Computed values

With r²SCAN, we obtain for a (110)-oriented surface of Hf3 Ru4 Ta1 (space group Im-3m) a surface energy σ of 2.3 J m-2.

Calculations on a (100)-oriented surface of Cr1 O6 Sb1 Zr1 (space group P4_2nm) with r²SCAN+U yield a surface energy σ of 1.5 J m-2.